Hg0.6875Cd0.3125Te/Cd0.625Mg0.375Te on CdTe(001); HSE06+SOC; ΔE_c (second layer relative to the first layer): 1.16 eV; ΔE_v (first layer relative to the second layer): 0.564 eV; calculated energy gap of the first layer: 0.105 eV; calculated energy gap of the second layer: 1.83 eV
P-6m2 WC(10-10) on Pm-3m ZrRu(100); r²SCAN+rVV10; ideal work of separation: 4.88 J/m2; minimum atom–atom distance between film and substrate: 2.18 Å; work function of the film minus that of the substrate: 1.18 eV
orthorhombic calcium stannate (001) covered by cubic zinc selenide (110); r²SCAN+rVV10 with HSE06 band edges; ΔE_v (film relative to the substrate): 2.09 eV; ΔE_c (film relative to the substrate): 0.222 eV
tetragonal indium(101)/cubic boron arsenide (110) interface, coincidence cell 3; r²SCAN+rVV10 with HSE06 band edges (remark: this method failed a lab check: a barrier's change between two metals on one substrate); barrier height Φ_Bn: 1.57 eV; barrier height Φ_Bp: 0.180 eV